## SiO₂/Si(001) stack, O dangling bond (backed by one Si) with Cl in place of the O (charge 0; 4.0 Å into the amorphous SiO2 from the interface; nearest its centre are Cl at 0.0 Å, Si at 2.0 Å and O at 2.9 Å) in a stack
PBEsol on HSE06 geometries results
remark: atoms' shifts narrowly missed their lab check; one small model of the interface
Si 2p ΔBE due to the defect (initial state, single atom, r = 2.0 Å from the defect centre): 0.59 eV
O 1s ΔBE due to the defect (initial state, single atom, r = 2.9 Å from the defect centre): 0.24 eV
defect-induced chemical shift of the oxygen 1s binding energy (initial state, one atom, lower-valued of 2 environments at 3.0 Å from the defect centre): -0.03 eV
defect-induced initial-state O 1s binding-energy shift averaged over 2 atoms 3.0 Å from the defect center (higher-valued of 2 site types at that distance): 0.27 eV
O 1s ΔBE due to the defect (initial state, single atom, r = 3.2 Å from the defect centre): -0.34 eV
O 1s ΔBE due to the defect (initial state, single atom, r = 3.4 Å from the defect centre): -0.07 eV